formula	system	functional	remark	result
amorphous phase of In-Ga-Zn-O with 1:3:6 cation stoichiometry	O atom (bonded to 2 In, 1 Ga and 1 Zn; 2.80 Å from the defect) at an O vacancy (charge 0; the missing O was bonded to 2 In, 1 Ga and 1 Zn; nearest metals Zn at 1.8 Å, In at 1.8 Å, Ga at 2.3 Å, In at 2.6 Å and Zn at 3.3 Å)	r2SCAN	not checked against measurements; a learned potential made the glass; it may ionize in a larger cell; with the core hole its sign may differ	initial-state O 1s binding-energy shift (relative to its element's mean in the defect-free film) -0.41 eV; initial-state O 1s binding-energy shift (relative to the same atom without the defect) 0.11 eV
aluminium arsenide (AlAs)	Mn-on-Al substitution (Mn_Al)	HSE06	less sure for a partly filled d or f shell; a charge may not be stable; this method missed its lab check	transition level above valence band (+1/0) 0.04 eV; transition level below conduction band (+1/0) 2.05 eV
NH2_ads + O_ads → NH_ads + OH_ads on Mo2N(001) (β phase, Mo/N-terminated)	-	RPBE//rev-vdW-DF2	-	activation barrier from the separately adsorbed reactants 0.94 eV
Al at the coincidence interface of Ir(111) with bcc Ta(110)	one solute atom per 0.77 nm², matched at 6:5 surface cells, rotated by 19.5°, Ta strained by 0.8% and -1.3%	PBEsol	not checked against measurements; an idealized interface, with no sites tried inside the Ta	segregation energy from a substitutional site in bulk Ir (negative if bound) (most stable site) -0.06 eV
methylated amorphous SiO2 with 2.8 Si-CH3/nm² and 1.4 OH/nm² (model of SiOCH)	reaction Si(nBu)(OH)3 → C4H11O3Si* + H* (by O-H scission, opening one of the surface's Si-O bonds; Si(nBu)(OH)3 = butyltrihydroxysilane), 1.45 nm² cell	r2SCAN+rVV10	one patch of a glass that a learned potential made; the slab may have a lower form	H-O distance at the transition state (a bond that the reaction forms) 1.25 Å; O-Si distance at the transition state (a bond that the reaction forms) 1.75 Å; O-H distance at the transition state (a bond that the reaction breaks) 1.16 Å; O-Si distance at the transition state (a bond that the reaction breaks) 1.87 Å; lower bound on the transition state's imaginary frequency 960 cm-1; zero-point correction to the transition-state energy (relative to the separated reactants) -0.02 eV
MoO2Cl2 on OH/H-terminated Ge(100)-(2×1), one of each per dimer, with the OH groups all on one side of the dimer row	coverage 0.78 per nm², intact	r2SCAN+rVV10	not checked against measurements	adsorption energy (negative if bound) -1.18 eV
Ga(acac)3 on an unpassivated Cu(111) surface	coverage 0.67 per nm², intact	r2SCAN+rVV10	this method missed its lab check	adsorption energy (negative if bound) -1.25 eV
interstitial Cl in amorphous In-Ga-O with an In/Ga atomic ratio of 1/5	at a site where it rests at charge -1 as a chloride ion, with Cl bonded to Ga at 2.38 Å, Ga at 2.56 Å, Fermi level at the conduction band minimum, against ½Cl2	DD-PBE0	a learned potential made the glass; not checked against measurements; one site in one model; includes a lasting rearrangement of the glass	formation energy (charge -1) -1.29 eV
a Zn vacancy with added H near the interface of amorphous HfO2 on amorphous InGaZn4O7	2.2 Å into the amorphous InGaZn4O7 from interface 1	HSE06	one site in one model; the defect moves or rebonds away from this site; includes a wider rearrangement of the stack; the passivant doesn't stay bonded at the defect; not checked against measurements	binding energy (positive if bound) relative to a free H atom (charge +2 before and after) 4.39 eV; binding energy (positive if bound) relative to a free H atom (charge +1 before and after) 4.32 eV; binding energy (positive if bound) relative to a free H atom (Fermi level at the VBM of amorphous InGaZn4O7) 5.36 eV; binding energy (positive if bound) relative to a free H atom (Fermi level at mid-gap of amorphous InGaZn4O7) 4.39 eV
non-crystalline Al2O3 with 7.2 surface OH groups per square nanometer	reaction [C3H7O]* + MoCl5 → Cl* + [C3H7O]MoCl4 at a full inhibitor layer of isopropanol (bound by iPrOH + OH* → C3H7O* + H2O; 3.6 per nm²), less one molecule per cell,, 1.11 nm² cell, gas at 10 Pa	transition-state theory on rev-vdW-DF2//r2SCAN+rVV10	not checked against measurements; an unconfirmed saddle; one patch of a glass that a learned potential made; the slab has a lower form; with estimated vibrations	Arrhenius activation energy of the reaction from the adsorbed state (400 °C) 0.18 eV; log10 of the rate constant of the reaction from the adsorbed state in s⁻¹ (400 °C) 11.9; log10 of the reverse rate constant in s⁻¹ (400 °C) 8.0; log10 of the reaction probability per collision (400 °C) -2.3
CH3C(C)(CH3)NH2 adsorbed on Rh(111)	-	rev-vdW-DF2	-	shortest bond from adsorbate C to surface Rh 1.95 Å; shortest bond from adsorbate N to surface Rh 2.16 Å; C-C bond length within the adsorbate 1.52 Å; C-N bond length within the adsorbate 1.51 Å
pristine Mo(110)	reaction [C4H9S]* + MoO2(acac)2 → acac* + [C4H9S]MoO2(acac) (MoO2(acac)2 = bis(acetylacetonato)dioxomolybdenum) at a full inhibitor layer of butanethiol (bound by BuSH → C4H9S* + ½ H2; 5.9 per nm²), less one molecule per cell,, 1.54 nm² cell	rev-vdW-DF2//r2SCAN+rVV10	not checked against measurements; the separated products may be too high	reaction energy (from the separated reactants to the separated products) 1.31 eV
gallium mononitride (GaN)	Na-on-Ga substitution (Na_Ga), charge -1, spin 1/2, about Cs symmetry, nucleus: Ga with 4 N at 1.94 to 1.95 Å, 3.43 Å from the atom with the most spin	HSE06	-	quadrupole coupling eQVzz/h of ⁶⁹Ga 2.04 MHz; field-gradient asymmetry η 0.85; net spin on the atom (in its Voronoi cell) -0.002 electrons; net s spin on the atom (in its PAW sphere) -0.001 electrons; net p spin on the atom (in its PAW sphere) -0.001 electrons
slab model of the orthorhombic Pca21 HfO2 (111) surface (free-standing, 5 cation layers)	polar axis c, 1×2 cell, with 1 × (OH⁻ added on the positive face and H⁺ added on the negative face) per 90 Å² cell	r2SCAN+rVV10	not checked against measurements	spacing between cation layers 1 and 2 (counted from the polarization's positive face) 2.953 Å; spacing between cation layers 2 and 3 (counted from the polarization's positive face) 2.944 Å; spacing between cation layers 3 and 4 (counted from the polarization's positive face) 2.947 Å; spacing between cation layers 4 and 5 (counted from the polarization's positive face) 2.933 Å
N on O's site in amorphous Ga-Zn oxide (Ga:Zn = 2:1)	at an O site originally bonded to Ga at 1.94 Å, Zn at 1.97 Å, Zn at 1.98 Å, Ga at 2.13 Å	HISS	a learned potential made the glass; not checked against measurements, and a related check on crystals missed; a single hole may be bound too weakly; one site in one model	transition level below conduction band (+1/0) 2.27 eV; transition level below conduction band (0/-1) 2.47 eV; transition level above valence band (+1/0) 1.73 eV; transition level above valence band (0/-1) 1.54 eV
4H-carborundum	carbon–silicon divacancy (Va_C–Va_Si), on the hexagonal site of C and the quasi-cubic site of Si, net spin 0 μB at charge -2 and 1 μB at charge -3	r2SCAN	one charge would lose its carrier to a band; such values missed their lab check	emission width at 0 K (hole capture at charge -3) 0.33 eV